crystal, space group, method, result
CrN, P-6m2, DFT-r2SCAN, interband part of Im ε(ω) at a photon energy of 3 eV 16; interband part of Im ε(ω) at a photon energy of 5 eV 10
SnPd4SrP2, "P4/mmm, No. 123", DFT-r2SCAN, interband part of Im ε(ω) at a photon energy of 3 eV 7.8; interband part of Im ε(ω) at a photon energy of 5 eV 5.6
La2AgZn3Al4, P-4m2, DFT-r2SCAN, interband part of Im ε(ω) at a photon energy of 0.5 eV 42; interband part of Im ε(ω) at a photon energy of 0.75 eV 29; interband part of Im ε(ω) at a photon energy of 1 eV 24; interband part of Im ε(ω) at a photon energy of 1.25 eV 26; interband part of Im ε(ω) at a photon energy of 1.5 eV 26; interband part of Im ε(ω) at a photon energy of 2 eV 24
Y3Ge2, "P4/mbm, No. 127", DFT-r2SCAN, interband part of Im ε(ω) at a photon energy of 0.5 eV 23; interband part of Im ε(ω) at a photon energy of 0.75 eV 26; interband part of Im ε(ω) at a photon energy of 1 eV 23; interband part of Im ε(ω) at a photon energy of 1.25 eV 17; interband part of Im ε(ω) at a photon energy of 1.5 eV 17; interband part of Im ε(ω) at a photon energy of 2 eV 16
Ga3ZnPt12, "P4/mmm, No. 123", DFT-r2SCAN, interband part of Im ε(ω) at a photon energy of 0.5 eV 28; interband part of Im ε(ω) at a photon energy of 0.75 eV 30; interband part of Im ε(ω) at a photon energy of 1 eV 29; interband part of Im ε(ω) at a photon energy of 1.25 eV 26; interband part of Im ε(ω) at a photon energy of 1.5 eV 24; interband part of Im ε(ω) at a photon energy of 2 eV 38
LaPd12, I4/mmm, DFT-r2SCAN, interband part of Im ε(ω) at a photon energy of 3 eV 13; interband part of Im ε(ω) at a photon energy of 5 eV 5.5
ZnRu3V2, "P4/mmm, No. 123", DFT-r2SCAN, interband part of Im ε(ω) at a photon energy of 3 eV 29; interband part of Im ε(ω) at a photon energy of 5 eV 11
Sn4AuTe5, "I4/mmm, No. 139", r2SCAN+rVV10, interband part of Im ε(ω) at a photon energy of 3 eV 14; interband part of Im ε(ω) at a photon energy of 5 eV 3.1
Au2P2Se6, "C2/m, No. 12", r2SCAN+rVV10, interband part of Im ε(ω) at a photon energy of 0.5 eV 30; interband part of Im ε(ω) at a photon energy of 0.75 eV 9.5; interband part of Im ε(ω) at a photon energy of 1 eV 3.9; interband part of Im ε(ω) at a photon energy of 1.25 eV 3.7; interband part of Im ε(ω) at a photon energy of 1.5 eV 4.9; interband part of Im ε(ω) at a photon energy of 2 eV 4.3
Al2Cu4MnSc, "P4/mmm, No. 123", DFT-r2SCAN, interband part of Im ε(ω) at a photon energy of 0.5 eV 35; interband part of Im ε(ω) at a photon energy of 0.75 eV 28; interband part of Im ε(ω) at a photon energy of 1 eV 27; interband part of Im ε(ω) at a photon energy of 1.25 eV 34; interband part of Im ε(ω) at a photon energy of 1.5 eV 29; interband part of Im ε(ω) at a photon energy of 2 eV 12
W6NbZr, "P4/mmm, No. 123", DFT-r2SCAN, interband part of Im ε(ω) at a photon energy of 0.5 eV 57; interband part of Im ε(ω) at a photon energy of 0.75 eV 39; interband part of Im ε(ω) at a photon energy of 1 eV 23; interband part of Im ε(ω) at a photon energy of 1.25 eV 26; interband part of Im ε(ω) at a photon energy of 1.5 eV 29; interband part of Im ε(ω) at a photon energy of 2 eV 21
Mo10Si5P, I422, DFT-r2SCAN, interband part of Im ε(ω) at a photon energy of 3 eV 20; interband part of Im ε(ω) at a photon energy of 5 eV 12